BaNi2Ga2 [Cmcm], neutral B interstitial, 30-atom cell by HSE06 => electronic DOS in a window of about ±0.4 eV centered on the Fermi energy 0.441 states/eV per atom
Ga2Al4N5As [Cm], neutral Al-on-Ga antisite (next to 4 N), 24-atom cell by OFR2 => electronic DOS in a window of about ±0.4 eV centered on the Fermi energy 0.036 states/eV per atom
CaY6Se8 [Fm-3m], S substituting for Se (5-fold site), 12.5% S by HSE06 => electronic DOS in a window of about ±0.4 eV centered on the Fermi energy 0.219 states/eV per atom
Cu1 Pt8 [I4/mmm, No. 139], nickel on the platinum site (Ni_Pt) (next to 2 Cu and 10 Pt), dopant: Ni, 12.5% by PBEsol => electronic DOS in a window of about ±0.4 eV centered on the Fermi energy 1.409 states/eV per atom, spin polarisation of the electronic states near the Fermi level -8.77 %, max. atomic spin moment ms 0.439 μB
C5 Hf2 Nb2 V1 [R-3m, No. 166] by r²SCAN+SOC => electronic DOS in a window of about ±0.4 eV centered on the Fermi energy 0.308 states/eV per atom
AgCu2Al [Pm], Au substituting for Ag (next to 2 Ag, 5 Al and 5 Cu), 25% Au by WC => electronic DOS in a window of about ±0.4 eV centered on the Fermi energy 0.266 states/eV per atom
Ru1 Zr4 [I4/m, No. 87], neutral ruthenium-on-zirconium antisite (Ru_Zr), periodic cell with 25 atoms by PBEsol => electronic DOS in a window of about ±0.4 eV centered on the Fermi energy 1.020 states/eV per atom
C7 Hf3 Ta4 [P1, No. 1], neutral carbon monovacancy (V_C) (site 5 of 7), periodic cell with 42 atoms by PBEsol (remark: doubtful: it relaxed to a cell whose proportions differ from the given one's by over 8%) => electronic DOS in a window of about ±0.4 eV centered on the Fermi energy 0.268 states/eV per atom
Al5 Ca1 Rh1 [P4/mmm, No. 123], lanthanum on the calcium site (La_Ca), 1 out of 4 by rVV10+SOC => electronic DOS in a window of about ±0.4 eV centered on the Fermi energy 0.326 states/eV per atom
TaS2 [R-3m], Pt substituting for Ta, 1 in 8 by r2SCAN => electronic DOS in a window of about ±0.4 eV centered on the Fermi energy 0.463 states/eV per atom
face-centered cubic platinum, iridium substitutional (Ir_Pt), 1 out of 27 by mBEEF => electronic DOS in a window of about ±0.4 eV centered on the Fermi energy 1.413 states/eV per atom
SnSbTe3 [P21/m], P substituting for Sb, 1 in 8 by r²SCAN+rVV10 => electronic DOS in a window of about ±0.4 eV centered on the Fermi energy 0.386 states/eV per atom
Cu4 Y1 [Fmmm, No. 69], scandium on the yttrium site (Sc_Y), 1 out of 6 by HISS => electronic DOS in a window of about ±0.4 eV centered on the Fermi energy 0.353 states/eV per atom
Mo2GaC MAX phase [P63/mmc], Sn substituting for Mo, 1 in 16 by r2SCAN => electronic DOS in a window of about ±0.4 eV centered on the Fermi energy 0.572 states/eV per atom
Ca1 Cu1 La1 Pd1 [F-43m, No. 216], neutral copper-on-palladium antisite (Cu_Pd), periodic cell with 32 atoms by r2SCAN => electronic DOS in a window of about ±0.4 eV centered on the Fermi energy 0.619 states/eV per atom
Ag3 As1 Se4 [P-43m, No. 215] by r2SCAN => electronic DOS in a window of about ±0.4 eV centered on the Fermi energy 0.387 states/eV per atom
IrGa2 [P-62m], In substituting for Ga (12-fold site), 1 in 18 by HSE06 => electronic DOS in a window of about ±0.4 eV centered on the Fermi energy 0.213 states/eV per atom
VCo2Pt [P4/mmm], neutral V vacancy, 32-atom cell by r2SCAN (remark: doubtful) => electronic DOS in a window of about ±0.4 eV centered on the Fermi energy 0.690 states/eV per atom, spin polarisation of the electronic states near the Fermi level -78.14 %, cell spin magnetic moment 12.01 μB, max. atomic spin moment ms 1.680 μB
In1 La1 Mg1 Sc1 [F-43m, No. 216] by HSE06 => electronic DOS in a window of about ±0.4 eV centered on the Fermi energy 0.571 states/eV per atom
Ag3 Al3 Cu1 [I4mm, No. 107], lithium on the silver site (Li_Ag) (next to 4 Ag, 5 Al and 4 Cu), 1 out of 15 by PBEsol => electronic DOS in a window of about ±0.4 eV centered on the Fermi energy 0.276 states/eV per atom
C1 Hf3 Sb1 [Cmcm, No. 63], boron on the carbon site (B_C), 1 out of 6 by r2SCAN => electronic DOS in a window of about ±0.4 eV centered on the Fermi energy 0.399 states/eV per atom
Al2 Hf2 Ni3 Pd1 [P-4m2, No. 115], neutral palladium-on-nickel antisite (Pd_Ni) (site 1 of 3), periodic cell with 32 atoms by PBEsol => electronic DOS in a window of about ±0.4 eV centered on the Fermi energy 0.624 states/eV per atom
HfNiZn11 [P-1], neutral C interstitial, 26-atom cell by PBEsol => electronic DOS in a window of about ±0.4 eV centered on the Fermi energy 0.280 states/eV per atom
Mo2Si3C5 [Cm], neutral Mo vacancy, 30-atom cell by HISS (remark: doubtful: the average over energy may be far from the value at the Fermi level itself, and can even change the other way) => electronic DOS in a window of about ±0.4 eV centered on the Fermi energy 0.195 states/eV per atom
Al1 Ta8 [I4/mmm, No. 139], neutral tantalum monovacancy (V_Ta) (next to 2 Al and 12 Ta), periodic cell with 27 atoms by PBEsol => electronic DOS in a window of about ±0.4 eV centered on the Fermi energy 1.018 states/eV per atom
As1 Sb4 Te7 [P-3m1, No. 164], chlorine on the tellurium site (Cl_Te) (site 4 of 4), dopant: Cl, 3.57% by r²SCAN-L => electronic DOS in a window of about ±0.4 eV centered on the Fermi energy 0.396 states/eV per atom
A15 trimolybdenum silicide, gold on the molybdenum site (Au_Mo), 1 out of 24 by SOGGA => electronic DOS in a window of about ±0.4 eV centered on the Fermi energy 0.537 states/eV per atom
Ba1 Li1 Pd1 Zn1 [R3m, No. 160] by MGGAC => electronic DOS in a window of about ±0.4 eV centered on the Fermi energy 0.581 states/eV per atom
Al1 Cl6 Ti1 [R-3, No. 148] by r2SCAN => electronic DOS in a window of about ±0.4 eV centered on the Fermi energy 0.341 states/eV per atom, spin polarisation of the electronic states near the Fermi level 99.99 %, max. atomic spin moment ms 0.880 μB
Ni1 Pt4 V3 [Pmmm, No. 47] by r2SCAN => electronic DOS in a window of about ±0.4 eV centered on the Fermi energy 0.952 states/eV per atom
C4 Nb1 Ta4 Ti3 [P3m1, No. 156] by PBEsol => electronic DOS in a window of about ±0.4 eV centered on the Fermi energy 0.671 states/eV per atom
S3 Se5 Ta1 W3 [Cm, No. 8] by HISS => electronic DOS in a window of about ±0.4 eV centered on the Fermi energy 0.223 states/eV per atom